Within PBEsol, osmium diselenide in Pa-3 is found to have a bulk elastic modulus of 182 GPa. TiNi2Si2 in I4/mmm was studied in PBEsol, where its bulk elastic modulus equals 181 GPa. Ta6Ni3Pt in Amm2 was studied in PBEsol (remark: doubtful: it relaxed to a cell whose proportions differ from the given one's by over 8%), where its bulk elastic modulus equals 227 GPa. Measurements on SrSi2 (SrSi2 type, P4332) find a bulk modulus of 50.3 GPa. strontium disilicide in Pnma was studied in PBEsol, where its bulk elastic modulus equals 39 GPa. Within HISS+SOC, Ba2GaSbO6 in Fm-3m is found to have a bulk elastic modulus of 177 GPa. Pt2Ge in I4/mmm was studied in PBEsol, where its bulk elastic modulus equals 204 GPa. Within PBEsol, LaAu2Zn2 in I4/mmm is found to have a bulk elastic modulus of 97 GPa. W2IrCo in I4/mmm was studied in HSE06, where its bulk elastic modulus equals 341 GPa.